DFT results

At the r²SCAN+rVV10 level, a Pca2_1 ZrO2 (100) slab in vacuum (6 cation layers) (in-plane variable-cell relaxation, area A taken as cut, bare surfaces, polar axis ∥ [001]) (remark: not checked against measurements; the film left that phase as it relaxed, and what it became depends on the search; the k-mesh can miss a band edge) shows an ionisation energy (mean of both faces) of 8.31 eV, an electron affinity averaged over both surfaces of 3.89 eV and a computed band-gap energy (counting any surface states) of 4.42 eV.
According to one-shot HSE06 on r²SCAN+rVV10 orbitals and geometries, a free-standing (010) film of 6 cation layers cut from polar orthorhombic (Pca21) Hf0.5Zr0.5O2 (polar axis c, Hf and Zr in alternate planes, with 2 NH3 taken up on each face per 27 Å² cell) (remark: not checked against measurements; sensitive to the arrangement of H; the k-mesh can miss a band edge) has an ionisation energy (mean of both faces) of 5.33 eV.
According to r²SCAN+rVV10, a free-standing HfO2 slab (parent phase: monoclinic P21/c, orientation: (111), cation layers: 8) (pristine surfaces, 2D lattice optimized, areas of the initial as-cut cell) (remark: the same calculation in HSE06 missed its lab check; the k-mesh can miss a band edge) has an ionisation energy from the bulk band edge (mean of both faces) of 7.38 eV.